crystal  space group  system  method  average outward displacement of the defect's nearest neighbors [angstrom]  largest displacement of a host atom [angstrom]
Sn2GeSi11  #8  neutral point defect V_Si (site 3 of 11), 42-atom cell  DFT (PBEsol)  -0.476  2.010
HfAuZn4  #191  neutral point defect Au_Hf, 36-atom cell  DFT (r2SCAN)  -0.025  0.077
Ni3Ag3Sn2  #25  neutral point defect V_Ni (site 1 of 2), 32-atom cell  DFT (r2SCAN)  0.019  0.207
NbW2AlN4  Pm  neutral N vacancy (site 2 of 4), 32-atom cell  DFT (r2SCAN)  -0.110  0.509
CsH6AsC2Se2  C2/c  neutral Cs vacancy, 48-atom cell  DFT (r2SCAN)  -0.018  0.212
CaMg6In4  #187  neutral point defect V_In (6-fold site), 33-atom cell  DFT (r2SCAN)  -0.092  0.282
SnPtS4  #164  neutral point defect V_S (site 1 of 4), 36-atom cell  r2SCAN+D3(BJ)  0.015  0.728
Y4Sn3  #220  neutral point defect Sn_Y, 28-atom cell  DFT (r2SCAN)  -0.007  0.263
ordered In0.5Ga0.5S0.75Se0.25  #160  neutral point defect V_Se, 32-atom cell  r2SCAN+D3(BJ)  -0.144  0.409
UIrSi3  I4mm  neutral Si-on-Ir antisite, 25-atom cell  DFT (PBEsol)  -0.042  0.439
ScZr4Ni5Sn5  R3m  neutral Zr vacancy (site 4 of 4), 45-atom cell  DFT (r2SCAN)  -0.047  0.056
Fe3Pt2Ni3  P4mm  neutral Pt vacancy (next to 8 Fe and 4 Ni), 32-atom cell  DFT (r2SCAN)  -0.051  0.093